| formula | case | functional | remark | quadrupole coupling constant C_Q of ¹¹⁵In [MHz] |
|---|---|---|---|---|
| amorphous InGaZnO4 | In atom (bonded to 5 O; 3.42 Å from the defect) at an O vacancy (charge +2; the missing O was bonded to 1 In, 1 Ga and 1 Zn; nearest metals Zn at 2.3 Å, In at 2.6 Å, Ga at 2.7 Å, Zn at 3.2 Å and In at 3.4 Å) | HSE06 on r²SCAN geometries | such values missed their lab check, which had only other elements; a learned potential made the glass | 256 |